We ran Buckingham (force field) on titanium dioxide (Fd-3m) (+1.2% (001) biaxial strain) and found that its total energy per atom referenced to zero strain is 0.639 meV/atom and its mean in-plane stress σ_∥ (positive = tensile) is 0.338 GPa. We ran PET-OMat-S (machine-learned potential) on Cu2InAlS4 (I-4) (+2% (001) biaxial strain, out-of-plane dimension fixed) and found that its total energy per atom referenced to zero strain is 7.396 meV/atom and its mean in-plane stress σ_∥ (positive = tensile) is 2.802 GPa. When Al3V3N8 (R-3m) (-4.5% (0001) biaxial strain) is calculated with PBE, the total energy per atom referenced to zero strain is 55.38 meV/atom and the mean in-plane stress σ_∥ (positive = tensile) is -20.45 GPa. We ran SevenNet-l3i5 (machine-learned potential) on antiperovskite Ca3SnO (under +6.75% shear between [001] and [110]) and found that its total energy per atom referenced to zero strain is 11.64 meV/atom and its shear stress is 2.439 GPa. When Mo4S5Te3 (Pm) (+3% strain applied along the [010] axis) is calculated with PET-MAD-S 1.6+D3(BJ) (machine-learned potential), the total energy per atom referenced to zero strain is 8.976 meV/atom and the applied uniaxial stress (σ > 0 for tension) is 4.598 GPa. When Al2NP (P3m1) (+2.4% (0001) biaxial strain) is calculated with RPBE, the total energy per atom referenced to zero strain is 11.43 meV/atom and the mean in-plane stress σ_∥ (positive = tensile) is 4.786 GPa. When CaCdZn (Ima2) (+3% (001) biaxial strain, out-of-plane dimension fixed) is calculated with PBE (remark: doubtful), the total energy per atom referenced to zero strain is 11.51 meV/atom. We ran PBE+D3(BJ) on tetradymite-type Sb2SeTe2 (+3% (0001) biaxial strain, out-of-plane dimension fixed) and found that its total energy per atom referenced to zero strain is 16.52 meV/atom and its mean in-plane stress σ_∥ (positive = tensile) is 2.813 GPa.